crystal; system; method; remark; result
amorphous InGaZnO4; "H atom (neighbours Zn at 1.70 Å (which has 3 O), Zn at 1.73 Å (3 O); nearest O at 2.63 and 2.65 Å) with the most spin in its sphere at interstitial H (charge 0; as H on metal; nearest metals Zn at 1.7 Å, Zn at 1.7 Å, Ga at 3.1 Å, Ga at 3.2 Å and Zn at 3.4 Å)"; DFT-r2SCAN; "a learned potential made the glass; the structure isn't a minimum in HSE06; this form is never the stable one in HSE06"; s contribution to the local spin moment in the PAW sphere 0.103 electrons
amorphous Ga-Zn oxide (Ga:Zn = 1:1); "O atom (neighbours Ga at 1.84 Å (which has 4 O), Zn at 2.05 Å (4 O), Ga at 2.06 Å (5 O), Ga at 2.29 Å (5 O); 2.44 Å from the defect) at interstitial H (charge 0; as H on metal; nearest metals Zn at 1.8 Å, Ga at 2.6 Å, Ga at 2.7 Å, Ga at 2.8 Å and Ga at 2.9 Å)"; LAK on r2SCAN geometries; "a learned potential made the glass; this form is never the stable one in HSE06"; "s contribution to the local spin moment in the PAW sphere 0.005 electrons; p-projected spin density integrated over the atomic PAW sphere 0.109 electrons"
a-In–Ga–Zn–O with cation ratio In:Ga:Zn = 2:1:2; "Ga atom (neighbours O at 1.83, 1.84 and 1.86 Å; nearest metal In at 3.04 Å; 1.63 Å from the defect) with the most spin in its sphere at an O vacancy (charge +1; the missing O was bonded to 2 Ga and 1 Zn; nearest metals Ga at 1.6 Å, Ga at 1.9 Å, Zn at 2.1 Å, Zn at 3.0 Å and In at 3.2 Å)"; LAK on r2SCAN geometries; "a learned potential made the glass; this form is never the stable one in HSE06"; "s contribution to the local spin moment in the PAW sphere 0.051 electrons; p-projected spin density integrated over the atomic PAW sphere 0.074 electrons; local d spin magnetization in the PAW sphere 0.011 electrons"
a-In–Ga–Zn–O with cation ratio In:Ga:Zn = 1:3:6; "Zn atom (neighbours O at 1.95, 1.96 and 2.20 Å; nearest metal Zn at 2.72 Å; 1.81 Å from the defect) with the most spin in its sphere at an O vacancy (charge +1; the missing O was bonded to 1 Ga and 3 Zn; nearest metals Zn at 1.8 Å, Zn at 2.1 Å, Zn at 2.3 Å, Ga at 2.7 Å and Zn at 2.9 Å)"; LAK on r2SCAN geometries; "a learned potential made the glass; this form is never the stable one in HSE06"; "s contribution to the local spin moment in the PAW sphere 0.081 electrons; p-projected spin density integrated over the atomic PAW sphere 0.067 electrons; local d spin magnetization in the PAW sphere 0.002 electrons"
Ga2O3 (amorphous); "O atom (neighbours Ga at 1.86 Å (which has 4 O), Ga at 1.86 Å (3 O), Ga at 1.90 Å (4 O); 3.14 Å from the defect) at an O vacancy holding one H (charge 0; as H on metal; the missing O was bonded to 3 Ga; nearest metals Ga at 1.6 Å, Ga at 1.8 Å, Ga at 2.0 Å, Ga at 3.2 Å and Ga at 3.4 Å)"; LAK on r2SCAN geometries; "a learned potential made the glass; this form is never the stable one in HSE06"; "s contribution to the local spin moment in the PAW sphere 0.007 electrons; p-projected spin density integrated over the atomic PAW sphere 0.046 electrons"
amorphous Ga-Zn mixed oxide with a molar Ga-to-Zn ratio of 1:2; "Ga atom (neighbours O at 1.85, 1.86 and 1.90 Å; nearest metal Zn at 2.85 Å; 3.9 Å from the defect) with the most spin in its sphere at an O vacancy holding one H (charge 0; as H on metal; the missing O was bonded to 4 Zn; nearest metals Zn at 1.7 Å, Zn at 2.0 Å, Zn at 2.3 Å, Zn at 2.7 Å and Zn at 3.2 Å)"; LAK on r2SCAN geometries; "a learned potential made the glass; it may ionize in a larger cell; this form is never the stable one in HSE06"; "s contribution to the local spin moment in the PAW sphere 0.146 electrons; p-projected spin density integrated over the atomic PAW sphere 0.119 electrons; local d spin magnetization in the PAW sphere -0.001 electrons"
amorphous In-Zn oxide (In:Zn = 1:2); "H atom (neighbours Zn at 1.62 Å (which has 3 O), Zn at 1.64 Å (3 O); nearest O at 2.60 and 2.81 Å) at an O vacancy holding one H (charge 0; as H on metal; the missing O was bonded to 3 Zn; nearest metals Zn at 1.6 Å, Zn at 1.7 Å, Zn at 2.8 Å, Zn at 3.1 Å and In at 3.2 Å)"; DFT-r2SCAN; "a learned potential made the glass; this form is never the stable one in HSE06"; s contribution to the local spin moment in the PAW sphere 0.002 electrons
amorphous In-Ga-Zn oxide (In:Ga:Zn = 1:4:1); "O atom (neighbours Ga at 1.82 Å (which has 3 O), Zn at 1.94 Å (4 O), In at 2.14 Å (6 O); 2.84 Å from the defect) at an O vacancy (charge +1; the missing O was bonded to 3 Ga; nearest metals Ga at 1.7 Å, Ga at 2.0 Å, Ga at 2.1 Å, Ga at 2.8 Å and Ga at 3.4 Å)"; DFT-r2SCAN; "a learned potential made the glass; this form is never the stable one in HSE06"; "s contribution to the local spin moment in the PAW sphere 0.006 electrons; p-projected spin density integrated over the atomic PAW sphere 0.049 electrons"
amorphous In-Zn mixed oxide with a molar In-to-Zn ratio of 1:5; "H atom (neighbours Zn at 1.71 Å (which has 3 O), Zn at 1.82 Å (4 O), Zn at 2.12 Å (4 O); nearest O at 2.51 and 2.62 Å) at interstitial H (charge 0; as H on metal; nearest metals Zn at 1.7 Å, Zn at 1.8 Å, Zn at 2.1 Å, Zn at 3.0 Å and Zn at 3.1 Å)"; LAK on r2SCAN geometries; "a learned potential made the glass; the structure isn't a minimum in HSE06; this form is never the stable one in HSE06"; s contribution to the local spin moment in the PAW sphere 0.111 electrons
a-In–Ga–Zn–O with cation ratio In:Ga:Zn = 2:3:1; "In atom (neighbours O at 2.01, 2.08 and 2.10 Å; nearest metal In at 3.16 Å; 1.67 Å from the defect) with the most spin in its sphere at an O vacancy (charge +1; the missing O was bonded to 3 In; nearest metals In at 1.7 Å, In at 2.2 Å, In at 2.3 Å, Ga at 3.1 Å and Zn at 3.4 Å)"; HSE06 on r2SCAN geometries; "a learned potential made the glass; this form is never the stable one in HSE06"; "s contribution to the local spin moment in the PAW sphere 0.105 electrons; p-projected spin density integrated over the atomic PAW sphere 0.072 electrons; local d spin magnetization in the PAW sphere 0.010 electrons"
a-In–Ga–Zn–O with cation ratio In:Ga:Zn = 3:1:2; "O atom (neighbours Ga at 1.82 Å (which has 4 O), Ga at 1.90 Å (5 O), In at 2.40 Å (6 O), In at 2.45 Å (4 O); 2.19 Å from the defect) at an O vacancy (charge +1; the missing O was bonded to 2 In, 1 Ga and 1 Zn; nearest metals In at 1.7 Å, In at 1.9 Å, Ga at 2.2 Å, Zn at 3.0 Å and Ga at 3.4 Å)"; LAK on r2SCAN geometries; "a learned potential made the glass; it may ionize in a larger cell; this form is never the stable one in HSE06"; "s contribution to the local spin moment in the PAW sphere 0.008 electrons; p-projected spin density integrated over the atomic PAW sphere 0.072 electrons"
amorphous In-Ga mixed oxide with a molar In-to-Ga ratio of 1:5; "Ga atom (neighbours O at 1.83, 1.88, 1.97, 2.01 and 2.04 Å; H at 2.05 Å; nearest metal Ga at 2.98 Å; 2.03 Å from the defect) at an O vacancy holding one H (charge 0; as H on metal; the missing O was bonded to 3 Ga; nearest metals Ga at 1.8 Å, Ga at 2.0 Å, Ga at 2.7 Å, Ga at 3.1 Å and Ga at 3.4 Å)"; HSE06 on r2SCAN geometries; "a learned potential made the glass; this form is never the stable one in HSE06"; "s contribution to the local spin moment in the PAW sphere 0.005 electrons; p-projected spin density integrated over the atomic PAW sphere 0.005 electrons; local d spin magnetization in the PAW sphere 0.002 electrons"